formula, symmetry, system, theory, remark, result
Zr4FeGa, P4/mcc, -, PBEsol, -, density of states within about 0.4 eV of the Fermi level 1.265 states/eV per atom
TiMoMn4, #216, "Cd incorporated on the Mn sublattice (Cd(Mn)), on 1 of 16 sublattice sites", r2SCAN+rVV10, -, density of states within about 0.4 eV of the Fermi level 1.256 states/eV per atom
La2Rh3NiAs4, #115, "Ge incorporated on the As sublattice (Ge(As)) (site 3 of 3), with 25% germanium", LDA, -, density of states within about 0.4 eV of the Fermi level 0.625 states/eV per atom
1T-TiTe2, P-3m1, "Sn substituting for Te, 1 in 18", HSEsol, -, density of states within about 0.4 eV of the Fermi level 0.365 states/eV per atom
Rb2NbF6, P-3m1, "O substituting for F, 5.56% O", r2SCAN-L, "doubtful: the cells may differ in a second way, such as a distortion that only some of them made, so their differences needn't come from the stated change", density of states within about 0.4 eV of the Fermi level 0.040 states/eV per atom
CaIrSn3, #107, "neutral interstitial H (H(i)), calculated in a cell of 25 atoms", HSE06, -, density of states within about 0.4 eV of the Fermi level 0.286 states/eV per atom
Heusler NbCo2Al, Fm-3m, "Ni substituting for Co, 1 in 16", r2SCAN, -, density of states within about 0.4 eV of the Fermi level 0.210 states/eV per atom; spin polarisation near the Fermi level 81.84 %; net spin moment of the cell 17 μB; largest spin moment on one atom 1.292 μB
Mg3Ir2RhSn3, #189, "neutral Sn vacancy (V(Sn)), calculated in a cell of 27 atoms", r2SCAN+rVV10, -, density of states within about 0.4 eV of the Fermi level 0.454 states/eV per atom